Within LAK on r²SCAN geometries, an O atom (bonded to 1 In and 2 Zn; 3.60 Å from the defect) at an O vacancy (charge 0; the missing O was bonded to 1 In, 1 Ga and 1 Zn; nearest metals In at 1.7 Å, Ga at 1.7 Å, Zn at 2.4 Å, Ga at 3.0 Å and Zn at 3.7 Å) in low-density amorphous InGaZnO4 (4.75 g/cm³) (remark: such values missed their lab check; a learned potential made the glass) is found to have a C_Q (e²qQ/h) of ¹⁷O of 5.08 MHz.